Computed values

## Zr$_5$Al$_2$C$_3$ (01-15) surface (space group R-3m)
DFT-r2SCAN results
surface energy: 1.9 J/m²

## CdZn$_3$S$_4$ (1 1 0) surface (space group P-43m)
r²SCAN+rVV10 results
surface energy: 0.7 J/m²

## LaNi3Ge2 (space group P63/mmc), (0001) surface, no spin
DFT-r2SCAN results
surface energy: 1.5 J/m²

## Ta$_3$C$_2$O (0 0 1) surface (space group C2/m)
DFT-r2SCAN results
surface energy: 1.6 J/m²

## WCo$_3$ (21-30) surface (space group P-6m2)
DFT-r2SCAN results
surface energy: 2.2 J/m²

## normal spinel ZnFe$_2$O$_4$ (2 1 0) surface
DFT-r2SCAN results
surface energy: 1.4 J/m²

## Co9Ge4H2 (space group Fmm2), (010) surface
DFT-r2SCAN results
surface energy: 1.0 J/m²

## scheelite-type SrCrO$_4$ (2 1 3) surface, no spin
DFT-r2SCAN results
surface energy: 0.5 J/m²

## Ga$_2$SnTe (1 0 2) surface (space group I-42d)
DFT-r2SCAN results
surface energy: 0.5 J/m²

## MoRu3 (space group P-6m2), (10-10) surface
DFT-r2SCAN results
surface energy: 2.8 J/m²

## Sc$_{12}$Co$_6$Al (3 2 1) surface (space group Im-3)
DFT-r2SCAN results
surface energy: 1.5 J/m²

## Al$_4$C$_2$SeS (1 1 0) surface (space group I-4)
DFT-r2SCAN results
surface energy: 1.5 J/m²

## L12 ZrAl$_3$ (2 2 1) surface
DFT-r2SCAN results
surface energy: 1.4 J/m²

## Ag$_2$HgGeTe$_3$S (0 1 0) surface (space group Cm)
r²SCAN+rVV10 results
surface energy: 0.4 J/m²

## Cu$_{12}$Al$_3$Si (1 1 3) surface (space group P4/mmm)
DFT-r2SCAN results
surface energy: 1.5 J/m²

## Ga$_2$SiTe (1 0 1) surface (space group I-42d)
r²SCAN+rVV10 results
surface energy: 0.8 J/m²